First-principles data

r²SCAN run on Sc4Ni2InSi4 [C2/m, #12] finished: elastic constant C44 = 95.1 GPa, elastic constant C55 = 62.1 GPa, elastic constant C66 = 87.1 GPa, elastic constant C15 = -13.4 GPa, elastic constant C25 = 5.3 GPa, elastic constant C35 = 11.3 GPa
r²SCAN run on CaNiGeSi [Cmcm, #63] finished: elastic constant C44 = 68.6 GPa, elastic constant C55 = 42.9 GPa, elastic constant C66 = 46.4 GPa
r2SCAN+rVV10 run on Cr(C3H6O)2(SCN)2 [P-1, #2] finished: elastic constant C45 = -0.9 GPa, elastic constant C46 = -1.1 GPa, elastic constant C56 = 0.1 GPa
r²SCAN run on Na2HTeSO5F3 [P2_1/c, #14] finished: elastic constant C44 = 19.8 GPa, elastic constant C55 = 18.7 GPa, elastic constant C66 = 16.3 GPa, elastic constant C15 = 6.8 GPa, elastic constant C25 = -2.7 GPa, elastic constant C35 = 4.7 GPa
r²SCAN run on SrCuIn5 [P4/mmm] finished: elastic constant C11 = 78.4 GPa, elastic constant C12 = 31.3 GPa, elastic constant C13 = 32.7 GPa, elastic constant C33 = 72.5 GPa, elastic constant C44 = 8.5 GPa, elastic constant C66 = 29.3 GPa
r²SCAN run on LiAc(CO3)2 [C2/c, #15] finished: elastic constant C46 = 21.4 GPa
r²SCAN run on RbCr3S5 [C2/m] finished: elastic constant C44 = 49.6 GPa, elastic constant C55 = 39.1 GPa, elastic constant C66 = 33.5 GPa, elastic constant C15 = 0.0 GPa, elastic constant C25 = 3.6 GPa, elastic constant C35 = 0.1 GPa
r2SCAN+rVV10 run on C15H10CsNO4 [P2_1, #4] finished: elastic constant C44 = 1.9 GPa, elastic constant C55 = 11.7 GPa, elastic constant C66 = 4.7 GPa, elastic constant C15 = 2.3 GPa, elastic constant C25 = 0.1 GPa, elastic constant C35 = 4.9 GPa
r²SCAN run on Zr2Fe2GeSiC [Cm, #8] finished: elastic constant C44 = 144 GPa, elastic constant C55 = 88.1 GPa, elastic constant C66 = 99.9 GPa, elastic constant C15 = 15.3 GPa, elastic constant C25 = 0.9 GPa, elastic constant C35 = -13.2 GPa
r²SCAN run on ordered Ge0.4375Si0.5625 [Pm, #6] finished: elastic constant C11 = 150 GPa, elastic constant C12 = 53.7 GPa, elastic constant C13 = 53.5 GPa, elastic constant C22 = 180 GPa, elastic constant C23 = 25.5 GPa, elastic constant C33 = 179 GPa
r²SCAN run on Nd2MgCu2 [P4/mbm, #127] finished: elastic constant C11 = 74.1 GPa, elastic constant C12 = 51.9 GPa, elastic constant C13 = 50.6 GPa, elastic constant C33 = 74.0 GPa, elastic constant C44 = 25.1 GPa, elastic constant C66 = 17.9 GPa
r2SCAN+rVV10 run on C7H5KOS [C2/c, #15] finished: elastic constant C44 = 6.3 GPa, elastic constant C55 = 4.9 GPa, elastic constant C66 = 5.4 GPa, elastic constant C15 = -1.6 GPa, elastic constant C25 = 0.2 GPa, elastic constant C35 = -1.9 GPa
r²SCAN run on Pd7ZnAs2 [I4/mmm] finished: elastic constant C11 = 208 GPa, elastic constant C12 = 134 GPa, elastic constant C13 = 136 GPa, elastic constant C33 = 194 GPa, elastic constant C44 = 55.5 GPa, elastic constant C66 = 58.8 GPa
r²SCAN run on Ho2BiO2 [I4/mmm] finished: elastic constant C11 = 153 GPa, elastic constant C12 = 75.7 GPa, elastic constant C13 = 37.2 GPa, elastic constant C33 = 124 GPa, elastic constant C44 = 23.7 GPa, elastic constant C66 = 65.3 GPa
r2SCAN+U run on Ba2YMn3O7 [Pmmm] finished: elastic constant C44 = 62.7 GPa, elastic constant C55 = 52.9 GPa, elastic constant C66 = 102 GPa
r2SCAN+rVV10 run on Zr3Sn2S8 [C2/m, #12] finished: elastic constant C46 = 3.1 GPa